DFT-PBEsol run on Mo3NbCN (space group Imm2) finished: volume = 12.2 Å³ per atom
DFT-PBEsol run on Ta2TiNb3 (space group R-3m) finished: frequency of the lowest Γ-point optical mode (negative values denote imaginary frequencies) = 122.6 cm⁻¹
r2SCANh run on ordered GaP0.5As0.5 (space group P3m1) finished: theoretical direct gap Eg,dir = 1.789 eV; vs observed: GaP0.5As0.5 (alloy, F-43m): smallest direct gap 2.04 eV (polycrystal, 1e+17 carriers per cm³, 300 K, electroreflectance)
AM05 run on Sc3IrGa2Al3 (space group P-62m) finished: N(E) within ~0.2 eV of EF = 0.370 states/eV per atom
DFT (r2SCAN) run on TiMoTaSe6 (space group P3m1) (remark: doubtful: it includes the strain energy of another functional's geometry) finished: ΔEf = -0.88 eV atom⁻¹
r2SCAN+D3(BJ) run on AuAlSSe (space group Pm) finished: ρ_calc = 5.995 g/cc, average distance from each atom to its closest neighbor = 2.375 Å, lattice constant a = 6.459 Å, unit-cell edge length b = 3.650 Å, unit cell dimension c = 8.466 Å, β (conventional cell) = 111.6 deg
DFT (r2SCAN) run on wurtzite zinc(II) selenide (space group P63mc), +1% [1-100] uniaxial strain finished: strain energy = 0.577 meV per atom, uniaxial stress (tension positive) = 0.853 GPa
DFT (r2SCAN) run on Pt3Rh (space group P4/mmm) finished: N(E) within ~0.2 eV of EF = 1.748 states/eV per atom, avg. Fermi velocity vF = 3.414 10⁵ m/s, directionally averaged bare plasma frequency = 7.598 eV, intraband plasma frequency ωp (E ∥ ab) = 7.844 eV, c-axis unscreened plasma energy = 7.080 eV, orientation-averaged ρλ product = 3.965 10⁻¹⁶ Ω m²
PET-OMAD-S (machine-learned potential) run on ordered In0.5Al0.5Sb (space group R3m) (remark: without LO-TO splitting) finished: highest optical phonon frequency at Γ = 310 cm⁻¹
DFT-PBEsol run on Zn6HfSc2 (space group P6/mmm) finished: K0 = 99 GPa
hybrid DFT (HSE06) run on CsInS2 (space group I-4m2) finished: frequency of the lowest Γ-point optical mode (negative values denote imaginary frequencies) = 55.44 cm⁻¹
PET-OMat-S (machine-learned potential) run on Y2Si (space group R-3m) finished: volume = 29.9 Å³ per atom